Crystal  Symmetry  System  Theory  Remark  Result  measured
AlCuS2  R-3m  on the lattice of ScCuS2  revTPSS  -  reciprocal of the direction-averaged inverse hole effective mass 0.949 m_0  unstrained AlCuS2 (I-42d): hole mass = 1.1 m_e (single crystal, heavy holes, topmost valence band V1, from exciton translation mass 1.0-1.3, exciton reflectivity analysis)
In2AlGaSe6  P1  +0.75% uniaxial strain along [001]  PBEsol  -  reciprocal of the direction-averaged inverse hole effective mass 0.303 m_0; strain energy 0.216 meV per atom; uniaxial stress σ (positive in tension) 0.385 GPa  -
rhombohedral Li7VO6  R3, #146  -  r²SCAN  -  reciprocal of the direction-averaged inverse hole effective mass 1.111 m_0  -
Hf3ZrO8  Cmmm  -  HSE06  doubtful  reciprocal of the direction-averaged inverse hole effective mass 0.754 m_0  -